InGaZnO4 (R3m) with Nb on 25% of the Ga sites (3.1×10²¹ cm⁻³), crystal with Ga and Zn in separate layers, periodic array of neutral dopants, at the undoped r2SCAN lattice, site symmetry m, no spin-orbit coupling by HSE06 on r²SCAN geometries (remark: not checked against measurements; another form is close in energy, and other methods may prefer it; unreliable, as the coarse k-mesh may polarize the carriers falsely) → minority-spin VBM minus majority-spin VBM 0.035 eV, spin splitting at the bottom of the conduction band (E_minority − E_majority) 0.169 eV